DFT results

| Formula | System | Functional | Remark | Result |
|---|---|---|---|---|
| gas-phase dissociation VO(OiPr)3 → VO(OiPr)2 + OiPr | - | r2SCAN-D4//ωB97X-D3(BJ) | not checked against measurements | bond dissociation energy D_0 3.92 eV |
| the reaction Al(N(CH3)2)(Cp)* → Al(Cp)* + N(CH3)2* on Al/Rh-terminated RhAl(110) | - | r2SCAN+rVV10//rev-vdW-DF2 | the same calculation in rev-vdW-DF2 missed its lab check | forward barrier Ea,fwd, referenced to the adsorbed reactant 0.54 eV |
| a-In–Ga–Zn–O with cation ratio In:Ga:Zn = 4:1:1 | random atom, pristine | HSE06 ΔSCF on r2SCAN geometries | not checked against measurements; a learned potential made the glass | Ga 2p core-level shift (CLS) averaged over 8 sites and referenced to the mean Ga binding energy in the defect-free film -0.02 eV; Ga 2p core-level shift (CLS) from the mean Ga 2p BE of the defect-free film, minimum across 8 sites -0.21 eV; Ga 2p core-level binding energy shift relative to the Ga average in the defect-free film (maximum over 8 sites) 0.35 eV; 1σ width of the Ga 2p core-level shift (CLS) distribution for 8 sites 0.19 eV; ΔEB(Ga 2p) relative to the Ga average in the defect-free film (mean of the 4 sites coordinated to 4 O) 0.06 eV; ΔEB(Ga 2p) relative to the Ga average in the defect-free film (mean of the 3 sites coordinated to 5 O) -0.11 eV |
| amorphous Ga-Zn oxide (Ga:Zn = 5:1) | O atom (bonded to 3 Ga; 3.99 Å from the defect) at an O vacancy holding one H (charge -1; as H on metal; the missing O was bonded to 3 Ga; nearest metals Ga at 1.5 Å, Ga at 1.7 Å, Ga at 2.1 Å, Ga at 3.2 Å and Ga at 3.4 Å) | r2SCAN | such values missed their lab check; a learned potential made the glass; metals trap two of the electrons, and in HSE06 such forms are almost never as stable as charge +1 | ¹⁷O NMR quadrupolar coupling parameter C_Q 5.83 MHz; quadrupole asymmetry parameter η 0.78 |